## ordered Sr0.75Ca0.25S (Cmmm, no. 65), As incorporated on the S sublattice (next to 1 Ca and 5 Sr), 1 out of 16
vdW-DF-C09 results
calculated widest DOS gap near the Fermi level E_F: 1.693 eV
calculated occupied-unoccupied gap: 0.000 eV

## BaNi2Cu3 (Cmcm, no. 63), Pd incorporated on the Ni sublattice, 1 out of 8
DFT-r2SCAN results
energy of substitution: -0.60 eV